Calculations on a free-standing (001) slab of tetragonal (P42/nmc) HfO$_2$ with 6 cation layers (hkl in the 3.6 × 3.6 × 5.2 Å cell setting, 2 HF/25 Å² adsorbed on each face) with r2SCAN+rVV10 (remark: not checked against measurements; it may have no barrier to the lower form; only metastable) yield a mean bond length of F bound to 3 cations (inside the film) of 2.22 Å and a mean Bader charge of F bound to 3 cations (inside the film) of -0.80 e.